{"formula": "AlZn4O5", "sg": "I-4", "xc": "r2SCAN", "E_form [eV/atom]": -1.85}
{"formula": "ordered ScSe0.75S0.25", "sg": "R-3m", "xc": "r²SCAN+rVV10", "E_form [eV/atom]": -1.91}
{"formula": "SnGa2MgAs4", "sg": "I-42m", "xc": "r²SCAN+rVV10", "E_form [eV/atom]": -0.40}
{"formula": "Ti2Cu2O5", "sg": "C2/m", "xc": "r²SCAN+U", "E_form [eV/atom]": -2.37}
{"formula": "MnSiB2O6", "sg": "R-3", "xc": "r²SCAN+U", "E_form [eV/atom]": -2.65}
{"formula": "MgGeAsP", "sg": "I2_12_12_1", "xc": "r2SCAN", "E_form [eV/atom]": -0.38}
{"formula": "Tl2PdAs4Se6S2", "sg": "P-1", "xc": "r²SCAN+rVV10", "E_form [eV/atom]": -0.24}
{"formula": "Ir3Si", "sg": "I4/mcm", "xc": "r2SCAN", "E_form [eV/atom]": -0.40, "observed": "formation enthalpy = -36.7 kcal/mol (298 K)"}
{"formula": "AlTlP2", "sg": "I-42d", "xc": "r2SCAN", "E_form [eV/atom]": -0.29}
{"formula": "Ni8Fe", "sg": "C2/m", "xc": "r2SCAN", "E_form [eV/atom]": -0.05}
{"formula": "CdGa2SnP4", "sg": "P-42m", "xc": "r2SCAN", "E_form [eV/atom]": -0.31}
{"formula": "Sr6PbFe4O10Cl6", "sg": "P-4m2", "xc": "r²SCAN+U", "E_form [eV/atom]": -2.40}